{"formula": "tungstenite (WS₂)", "sg": "P6₃/mmc", "xc": "rVV10", "crystallographic density Dx [g/cm3]": 7.393, "average nearest-neighbor distance [Å]": 2.440, "a-axis length [Å]": 3.213, "unit-cell parameter c [Å]": 12.46, "avg. NN distance at the S site (3 neighbors) [Å]": 2.440, "experiment": "density = 7.5 g/cm³ (C7), a = 3.154, c = 12.362 Å (tungstenite)"}
{"formula": "CuPt-ordered Al₀.₅Ga₀.₅As", "xc": "GGA-PBE", "crystallographic density Dx [g/cm3]": 4.328, "average nearest-neighbor distance [Å]": 2.484, "a-axis length [Å]": 4.060, "unit-cell parameter c [Å]": 19.88, "avg. NN distance at the Al site (4 neighbors) [Å]": 2.482}
{"formula": "ordered MnSe₀.₂₅Te₀.₇₅", "sg": "P4mm", "xc": "PBE+D3(BJ)", "remark": "not the ground state", "crystallographic density Dx [g/cm3]": 6.968, "average nearest-neighbor distance [Å]": 2.486, "a-axis length [Å]": 3.639, "unit-cell parameter c [Å]": 12.26, "avg. NN distance at the Mn site (8 neighbors) [Å]": 2.541}
{"formula": "IrRu₃O₈", "sg": "Cmmm", "xc": "GGA-PBE", "crystallographic density Dx [g/cm3]": 8.046, "average nearest-neighbor distance [Å]": 1.961, "a-axis length [Å]": 6.397, "b [Å]": 6.399, "unit-cell parameter c [Å]": 6.286, "avg. NN distance at the Ir site (6 neighbors) [Å]": 2.000}
{"formula": "ordered In₀.₅Ga₀.₅As₀.₇₅P₀.₂₅", "sg": "P3m1", "xc": "GGA-PBEsol", "crystallographic density Dx [g/cm3]": 5.245, "average nearest-neighbor distance [Å]": 2.480, "a-axis length [Å]": 4.104, "unit-cell parameter c [Å]": 13.56, "avg. NN distance at the P site (4 neighbors) [Å]": 2.488}
{"formula": "ordered SrZr₀.₅Ti₀.₅O₃", "sg": "P4/mmm", "xc": "GGA-PBE", "crystallographic density Dx [g/cm3]": 5.063, "average nearest-neighbor distance [Å]": 2.157, "a-axis length [Å]": 4.079, "unit-cell parameter c [Å]": 8.088, "avg. NN distance at the Sr site (12 neighbors) [Å]": 2.877}
{"formula": "ZrWN2", "sg": "P3m1", "xc": "GGA-PBE", "crystallographic density Dx [g/cm3]": 11.23, "average nearest-neighbor distance [Å]": 2.225, "a-axis length [Å]": 2.960, "unit-cell parameter c [Å]": 23.61, "avg. NN distance at the Zr site (6 neighbors) [Å]": 2.318}
{"formula": "PdMnSb", "sg": "I4̄m2", "xc": "GGA-PBEsol", "remark": "not the ground state", "crystallographic density Dx [g/cm3]": 8.135, "average nearest-neighbor distance [Å]": 2.658, "a-axis length [Å]": 4.370, "unit-cell parameter c [Å]": 6.052, "avg. NN distance at the Pd site (8 neighbors) [Å]": 2.658}